Relaxed structures from a DFT study of the Ga vacancy at the perfect screw dislocation in GaAs (F-43m)

They can include metastable forms and reference structures, such as a clean host or a free molecule. Learned potentials proposed many of the starting structures, and made any amorphous part.

The defect in the dipole's cell (As288Ga287, charge -2, net moment 1 μB), relaxed in r2SCAN:
575
Lattice="21.2493 -19.6576 2.0034 20.655 19.6576 -2.0062 0 0 16.0337" pbc="T T T"
Ga 30.11 10.244 -0.975
As 27.782 9.463 -0.758
Ga 13.836 6.885 -0.679
As 13.841 9.341 -0.748
As 25.473 6.184 -0.57
Ga 16.153 10.179 -0.599
Ga 23.127 10.259 -0.571
As 16.148 12.636 -0.565
Ga 25.435 13.56 -0.595
As 18.512 6.12 -0.506
Ga 20.823 6.961 -0.49
As 20.812 9.418 -0.532
As 23.117 12.717 -0.51
Ga 18.458 13.476 -0.476
Ga 18.537 3.664 -0.361
As 18.431 15.93 -0.332
Ga 20.732 16.782 -0.299
Ga 40.71 0.397 0.023
As 20.652 19.231 -0.037
As 28.237 -0.248 0.112
Ga 5.788 0.475 0.108
As 25.73 -3.638 0.396
Ga 14.114 -2.947 0.384
As 5.689 2.919 0.382
Ga 35.938 3.599 0.412
Ga 28.01 -2.664 0.456
As 33.631 2.732 0.541
Ga 8.009 3.696 0.62
As 11.841 -3.853 0.721
As 8.007 6.164 0.733
As 30.395 -6.932 0.84
Ga 11.813 -6.268 0.776
Ga 31.279 6.946 0.879
As 10.334 9.402 0.98
As 31.288 9.407 0.978
As 9.463 -6.959 1.123
Ga 28.969 3.693 1.071
Ga 10.33 6.939 1.057
Ga 32.695 -6.102 1.183
As 32.664 -3.61 1.248
As 28.958 6.162 1.181
Ga 12.662 10.184 1.202
As 12.72 2.767 1.323
Ga 26.619 10.278 1.285
As 15.016 6.082 1.37
Ga 24.307 6.993 1.441
As 17.323 9.375 1.422
As 24.298 9.451 1.417
As 26.616 12.739 1.363
Ga 14.971 13.459 1.421
Ga 7.057 -2.76 1.533
Ga 15.022 3.62 1.515
As 21.993 6.153 1.523
Ga 17.33 6.917 1.473
Ga 19.637 10.214 1.472
As 19.625 12.67 1.521
Ga 21.935 13.513 1.519
As 4.75 -3.638 1.585
Ga 34.995 -2.896 1.578
As 26.66 2.901 1.558
As 10.681 -0.595 1.732
As 19.713 2.848 1.68
Ga 22.016 3.695 1.66
As 21.9 15.966 1.675
As 34.808 -0.447 1.848
Ga 26.679 0.427 1.801
Ga 12.914 0.339 1.912
As 17.515 -0.456 2.015
As 24.393 -0.395 2.006
Ga 2.277 0.434 1.999
Ga 19.807 0.399 1.968
Ga 37.157 0.374 1.988
As 6.96 -0.325 2.091
As 19.998 -16.809 2.285
Ga 22.304 -15.957 2.302
As 22.209 -3.691 2.299
Ga 17.573 -2.907 2.276
Ga 24.514 -2.837 2.327
As 22.281 -13.502 2.441
As 19.926 -6.989 2.445
Ga 22.236 -6.143 2.449
As 15.273 -3.755 2.401
As 37.149 2.816 2.366
Ga 4.534 3.725 2.403
Ga 17.616 -12.748 2.486
Ga 24.594 -12.663 2.516
As 17.618 -10.288 2.54
As 24.593 -10.204 2.547
Ga 19.931 -9.446 2.492
Ga 15.28 -6.206 2.537
As 15.301 -13.589 2.58
As 26.911 -6.901 2.612
As 29.243 -3.618 2.622
Ga 26.906 -9.356 2.681
Ga 10.626 -2.891 2.683
As 9.174 3.012 2.722
Ga 32.507 3.602 2.679
Ga 12.962 -9.476 2.753
As 12.969 -7.027 2.771
Ga 29.242 -6.086 2.795
As 32.463 6.079 2.813
Ga 30.111 10.247 3.032
Ga 9.083 0.605 3.085
As 11.522 6.107 3.129
As 33.909 -7.019 3.181
Ga 8.289 -6.094 3.193
As 30.118 3 3.154
Ga 11.526 3.637 3.221
Ga 27.794 6.975 3.222
Ga 13.84 6.915 3.329
As 13.831 9.378 3.257
As 27.789 9.441 3.251
As 8.315 -3.63 3.379
Ga 31.533 -2.957 3.351
As 25.472 6.179 3.44
Ga 16.15 10.191 3.406
Ga 23.123 10.251 3.436
As 16.141 12.648 3.438
Ga 25.428 13.549 3.406
As 18.505 6.11 3.502
Ga 20.817 6.953 3.517
As 20.808 9.41 3.475
As 23.113 12.707 3.497
Ga 18.453 13.484 3.531
As 36.208 -3.742 3.551
Ga 3.548 -2.836 3.646
As 16.221 2.806 3.58
Ga 18.529 3.652 3.648
Ga 25.492 3.722 3.55
Ga 38.511 -2.901 3.688
As 23.186 2.886 3.688
As 18.424 15.94 3.676
Ga 20.727 16.789 3.712
Ga 29.825 0.726 3.783
As 38.43 -0.449 3.925
As 13.972 -0.491 4.035
As 3.384 -0.396 3.985
As 20.967 -0.426 4.003
As 27.742 -0.405 3.992
Ga 16.284 0.365 3.961
Ga 23.248 0.437 3.971
Ga 33.903 0.394 4.04
Ga 40.729 0.4 3.989
As 20.63 19.239 3.98
Ga 5.655 0.434 4.069
As 23.477 -16.774 4.282
Ga 18.81 -16.004 4.318
As 18.739 -3.729 4.298
Ga 21.039 -2.876 4.269
Ga 18.759 -6.183 4.441
As 25.691 -3.649 4.412
Ga 14.085 -2.931 4.39
As 5.709 2.905 4.391
Ga 35.983 3.633 4.44
As 18.795 -13.547 4.467
As 25.76 -13.477 4.526
Ga 21.108 -12.703 4.454
As 21.102 -10.246 4.498
Ga 23.417 -9.405 4.536
As 16.451 -7.026 4.528
As 23.408 -6.948 4.481
Ga 28.017 -2.843 4.526
As 31.7 -0.619 4.46
Ga 14.132 -12.772 4.629
Ga 16.451 -9.481 4.56
Ga 25.723 -6.106 4.574
As 33.674 2.796 4.623
Ga 28.075 -12.654 4.7
As 14.138 -10.317 4.708
As 28.074 -10.202 4.708
As 11.762 -3.687 4.715
Ga 8 3.83 4.681
Ga 11.766 -6.157 4.781
As 7.986 6.253 4.757
Ga 30.403 -9.429 4.938
As 30.411 -6.974 4.859
Ga 31.29 6.926 4.887
As 10.339 9.405 4.995
As 31.286 9.391 4.977
As 9.452 -6.948 5.139
Ga 10.335 6.946 5.068
Ga 32.764 -6.305 5.193
As 28.962 6.158 5.21
Ga 12.667 10.173 5.247
As 32.805 -3.886 5.275
As 12.723 2.733 5.35
Ga 28.938 3.701 5.319
Ga 26.611 10.28 5.281
As 15.013 6.072 5.374
As 17.322 9.374 5.425
As 24.295 9.446 5.425
As 26.607 12.737 5.369
Ga 14.982 13.443 5.446
Ga 7.063 -2.811 5.507
Ga 15.025 3.605 5.529
As 21.989 6.152 5.531
Ga 17.327 6.913 5.481
Ga 24.302 6.988 5.452
Ga 19.637 10.215 5.478
As 19.627 12.673 5.525
Ga 21.94 13.518 5.524
As 4.745 -3.656 5.586
Ga 35.077 -2.953 5.581
Ga 9.048 0.544 5.649
As 26.627 2.909 5.591
As 19.712 2.847 5.688
Ga 22.016 3.697 5.674
As 21.91 15.975 5.678
As 35.134 -0.502 5.919
As 17.504 -0.463 5.979
As 6.832 -0.389 6.021
As 24.377 -0.396 6.03
Ga 2.272 0.435 6.041
Ga 19.786 0.396 5.957
Ga 37.379 0.376 6.008
Ga 26.65 0.475 5.979
Ga 12.839 0.308 6.064
As 19.999 -16.81 6.285
Ga 22.304 -15.965 6.304
As 22.203 -3.69 6.314
Ga 17.562 -2.912 6.275
As 22.283 -13.509 6.447
As 15.265 -3.763 6.391
Ga 24.507 -2.84 6.362
As 37.192 2.811 6.376
Ga 4.532 3.724 6.386
Ga 17.624 -12.737 6.497
Ga 24.596 -12.669 6.525
Ga 19.933 -9.442 6.502
As 19.924 -6.987 6.457
Ga 15.276 -6.215 6.534
Ga 22.235 -6.144 6.463
As 15.31 -13.569 6.602
As 17.62 -10.281 6.553
As 24.586 -10.214 6.556
As 26.897 -6.937 6.617
As 29.231 -3.683 6.644
Ga 12.959 -9.485 6.733
Ga 26.906 -9.392 6.686
As 12.96 -7.033 6.73
As 9.164 2.86 6.653
Ga 29.223 -6.139 6.8
Ga 10.626 -2.969 6.834
Ga 32.427 3.634 6.767
As 32.458 6.1 6.841
As 31.671 -0.639 7.001
As 10.714 -0.547 7.011
Ga 30.109 10.237 7.038
As 11.507 6.087 7.136
Ga 8.275 -6.094 7.211
Ga 31.578 -3.068 7.192
Ga 11.478 3.618 7.197
Ga 27.775 7.011 7.235
As 27.779 9.461 7.248
As 33.917 -7.034 7.262
As 30.12 2.843 7.285
Ga 13.836 6.88 7.338
As 13.841 9.336 7.271
As 8.284 -3.637 7.408
Ga 16.154 10.174 7.418
Ga 23.126 10.258 7.445
Ga 25.432 13.562 7.416
As 18.511 6.119 7.511
As 25.466 6.179 7.451
Ga 20.823 6.959 7.529
As 20.81 9.417 7.485
As 16.151 12.63 7.454
As 23.115 12.717 7.506
Ga 18.46 13.474 7.541
As 36.218 -3.761 7.595
As 16.24 2.809 7.598
Ga 25.485 3.724 7.615
Ga 38.517 -2.91 7.712
Ga 3.561 -2.826 7.65
As 23.178 2.884 7.704
Ga 18.539 3.662 7.661
As 18.436 15.928 7.689
Ga 20.735 16.782 7.719
Ga 33.833 0.327 7.868
As 14.162 -0.502 8.034
As 38.457 -0.463 8.005
As 3.477 -0.381 7.998
As 20.928 -0.424 8.014
As 27.778 -0.396 8.019
Ga 16.412 0.368 7.976
Ga 23.214 0.435 7.993
Ga 40.735 0.399 8.032
As 20.652 19.231 7.985
Ga 5.788 0.474 8.124
As 23.471 -16.771 8.293
Ga 18.835 -15.992 8.329
As 18.724 -3.724 8.306
Ga 21.025 -2.873 8.281
As 25.695 -3.663 8.423
Ga 14.113 -2.948 8.401
Ga 29.992 0.551 8.361
As 5.689 2.918 8.399
Ga 35.978 3.605 8.437
As 18.805 -13.54 8.475
As 25.762 -13.477 8.538
Ga 21.115 -12.7 8.46
As 21.105 -10.245 8.505
Ga 23.419 -9.405 8.546
As 16.44 -7.019 8.538
As 23.409 -6.951 8.49
Ga 18.75 -6.179 8.451
Ga 28.009 -2.819 8.529
Ga 14.129 -12.753 8.649
Ga 16.444 -9.475 8.572
Ga 25.724 -6.115 8.583
As 33.672 2.732 8.603
Ga 8.009 3.691 8.637
Ga 28.071 -12.636 8.745
As 14.124 -10.291 8.719
As 28.074 -10.187 8.735
As 11.84 -3.853 8.738
Ga 11.811 -6.269 8.792
As 8.006 6.158 8.752
As 30.406 -6.963 8.871
Ga 31.288 6.956 8.915
Ga 30.41 -9.423 8.953
As 10.334 9.393 9.005
As 31.292 9.415 8.993
As 9.462 -6.964 9.137
Ga 10.33 6.931 9.077
Ga 32.722 -6.181 9.219
As 28.944 6.243 9.211
Ga 12.665 10.166 9.23
As 32.721 -3.71 9.311
As 12.719 2.766 9.341
Ga 28.962 3.814 9.285
Ga 26.613 10.287 9.294
As 15.015 6.082 9.39
As 17.322 9.375 9.441
As 24.297 9.451 9.433
As 26.614 12.745 9.373
Ga 14.977 13.445 9.445
Ga 7.056 -2.759 9.55
Ga 15.021 3.619 9.533
As 21.993 6.152 9.543
Ga 17.329 6.916 9.492
Ga 24.306 6.992 9.469
Ga 19.636 10.214 9.49
As 19.623 12.67 9.541
Ga 21.934 13.514 9.536
As 4.747 -3.636 9.6
Ga 35.043 -2.935 9.596
As 26.671 2.9 9.604
As 19.717 2.847 9.704
Ga 22.021 3.694 9.697
As 21.897 15.967 9.696
As 10.679 -0.596 9.752
As 34.923 -0.489 9.911
Ga 12.911 0.337 9.93
As 17.517 -0.454 10.044
As 24.358 -0.395 10.038
Ga 2.277 0.434 10.019
Ga 19.81 0.4 10.014
Ga 26.633 0.434 9.992
Ga 37.235 0.371 10.011
As 6.959 -0.324 10.11
As 20.006 -16.808 10.301
Ga 22.309 -15.956 10.319
As 22.201 -3.691 10.317
Ga 17.573 -2.905 10.299
As 15.273 -3.752 10.419
Ga 24.504 -2.837 10.367
As 37.168 2.812 10.393
Ga 4.534 3.726 10.42
As 22.283 -13.501 10.458
Ga 17.623 -12.746 10.504
Ga 24.595 -12.664 10.533
Ga 19.932 -9.445 10.509
As 19.923 -6.989 10.462
Ga 22.232 -6.143 10.469
As 15.308 -13.587 10.603
As 17.619 -10.287 10.558
As 24.592 -10.206 10.565
As 26.909 -6.907 10.631
Ga 15.281 -6.204 10.555
As 29.266 -3.629 10.647
Ga 26.905 -9.361 10.7
Ga 10.626 -2.889 10.701
As 9.173 3.01 10.741
Ga 12.966 -9.471 10.772
As 12.969 -7.023 10.787
Ga 29.24 -6.095 10.81
Ga 32.474 3.635 10.751
As 32.479 6.107 10.844
Ga 30.065 0.605 10.936
Ga 30.113 10.261 11.049
Ga 9.085 0.603 11.108
As 11.521 6.105 11.15
As 33.917 -7.043 11.227
Ga 8.288 -6.092 11.206
As 30.134 3.023 11.246
Ga 11.525 3.636 11.24
Ga 31.585 -2.93 11.348
Ga 27.777 7.03 11.262
As 13.83 9.376 11.287
As 27.782 9.481 11.267
As 8.314 -3.629 11.394
Ga 13.84 6.914 11.351
Ga 16.15 10.19 11.428
Ga 25.429 13.548 11.423
As 18.505 6.111 11.52
As 25.474 6.18 11.462
Ga 20.818 6.955 11.537
As 20.809 9.412 11.493
Ga 23.123 10.253 11.454
As 16.14 12.646 11.466
As 23.113 12.708 11.513
As 36.217 -3.761 11.587
As 16.22 2.807 11.599
Ga 25.514 3.717 11.611
Ga 18.451 13.484 11.553
Ga 38.514 -2.907 11.711
Ga 3.546 -2.836 11.664
As 23.203 2.884 11.718
Ga 18.529 3.653 11.669
As 18.418 15.938 11.704
Ga 20.721 16.789 11.734
As 38.437 -0.457 11.973
As 3.381 -0.396 12.006
As 21.002 -0.416 12.043
As 27.955 -0.31 11.968
Ga 16.281 0.367 11.984
Ga 33.923 0.377 12.044
Ga 40.73 0.398 12.019
As 20.624 19.238 12.01
As 13.969 -0.488 12.056
Ga 5.652 0.435 12.088
Ga 23.301 0.437 12.051
As 23.477 -16.773 12.301
Ga 18.822 -16.001 12.337
As 18.747 -3.722 12.317
Ga 21.048 -2.867 12.296
As 31.724 -0.606 12.251
As 25.707 -3.629 12.423
Ga 14.086 -2.928 12.409
As 5.708 2.906 12.41
As 18.801 -13.544 12.486
As 25.76 -13.476 12.544
Ga 21.112 -12.699 12.471
As 21.106 -10.241 12.514
As 16.457 -7.018 12.546
As 23.414 -6.939 12.496
Ga 18.765 -6.176 12.461
Ga 28.019 -2.755 12.502
Ga 35.968 3.629 12.459
Ga 16.458 -9.472 12.58
Ga 23.42 -9.397 12.553
Ga 25.728 -6.086 12.588
Ga 14.143 -12.757 12.654
Ga 28.074 -12.654 12.717
As 14.146 -10.304 12.727
As 28.073 -10.202 12.726
As 11.763 -3.682 12.733
As 33.674 2.787 12.653
Ga 8 3.832 12.699
Ga 11.769 -6.151 12.799
As 7.986 6.256 12.774
As 30.402 -6.967 12.879
Ga 31.287 6.965 12.913
Ga 30.399 -9.42 12.955
As 10.335 9.414 13.013
As 31.294 9.422 12.993
Ga 10.334 6.953 13.086
As 9.454 -6.937 13.153
Ga 32.751 -6.286 13.219
As 28.96 6.218 13.214
As 32.782 -3.877 13.302
Ga 12.66 10.189 13.27
Ga 26.611 10.288 13.31
As 12.722 2.734 13.368
Ga 29.005 3.777 13.38
As 15.014 6.072 13.393
As 17.323 9.375 13.445
As 24.295 9.451 13.442
As 26.607 12.742 13.39
Ga 7.063 -2.811 13.523
Ga 15.024 3.606 13.547
As 21.991 6.155 13.549
Ga 17.327 6.915 13.499
Ga 24.305 6.994 13.471
Ga 19.638 10.216 13.496
As 19.628 12.673 13.544
Ga 14.97 13.457 13.467
Ga 21.941 13.518 13.542
As 4.746 -3.657 13.603
Ga 35.047 -2.952 13.595
As 26.695 2.916 13.614
Ga 9.045 0.547 13.673
As 19.714 2.849 13.705
Ga 22.019 3.698 13.691
As 21.91 15.974 13.696
As 17.511 -0.459 13.997
As 35.082 -0.513 13.964
As 6.83 -0.389 14.039
Ga 19.796 0.398 13.98
Ga 37.327 0.367 14.042
As 24.565 -0.353 14.062
Ga 12.835 0.309 14.084
Ga 2.268 0.434 14.064
Ga 26.948 0.476 14.088
As 20 -16.811 14.308
Ga 22.304 -15.964 14.324
As 22.232 -3.67 14.329
Ga 17.568 -2.907 14.293
As 15.27 -3.756 14.408
Ga 24.539 -2.799 14.38
As 37.178 2.808 14.396
Ga 4.531 3.726 14.404
As 22.284 -13.507 14.465
Ga 17.627 -12.733 14.514
Ga 24.596 -12.665 14.542
Ga 19.939 -9.433 14.52
As 19.937 -6.977 14.474
Ga 22.249 -6.127 14.479
As 15.317 -13.567 14.62
As 17.627 -10.275 14.57
As 24.587 -10.21 14.572
As 26.898 -6.925 14.628
Ga 15.282 -6.206 14.552
As 29.214 -3.637 14.629
Ga 26.904 -9.38 14.7
As 12.967 -7.02 14.747
As 9.163 2.863 14.671
Ga 12.967 -9.469 14.751
Ga 29.21 -6.083 14.801
As 31.327 -0.418 14.751
Ga 32.326 3.673 14.778
As 32.47 6.131 14.849
Ga 10.626 -2.97 14.852
As 10.71 -0.547 15.035
Ga 31.539 -2.84 15.118
Ga 8.275 -6.092 15.229
As 30.127 2.67 15.175
Ga 11.478 3.621 15.213
As 11.507 6.091 15.151
As 33.904 -7.015 15.286
Ga 27.789 7.012 15.26
As 8.284 -3.635 15.425
As 36.192 -3.749 15.62
As 16.238 2.81 15.613
Ga 25.492 3.725 15.59
Ga 38.492 -2.909 15.734
Ga 3.562 -2.828 15.669
As 23.185 2.884 15.712
Ga 33.563 0.286 15.799
As 14.161 -0.502 16.049
As 38.424 -0.461 16.034
As 3.479 -0.383 16.016
As 20.967 -0.417 16.018
Ga 16.408 0.369 15.987
Ga 23.274 0.429 15.974
As 23.47 -16.77 16.313
Ga 18.821 -15.996 16.348
As 18.736 -3.718 16.321
Ga 21.039 -2.866 16.291
As 18.804 -13.541 16.493
Ga 21.114 -12.698 16.477
As 21.109 -10.242 16.522
As 23.42 -6.941 16.506
Ga 18.759 -6.172 16.466
As 25.763 -13.473 16.555
Ga 16.451 -9.465 16.588
Ga 23.422 -9.397 16.562
As 16.448 -7.011 16.554
Ga 25.736 -6.09 16.593
Ga 14.133 -12.736 16.661
As 14.133 -10.276 16.734
As 28.075 -10.178 16.749
Ga 28.072 -12.628 16.76
Ga 30.408 -9.397 16.965
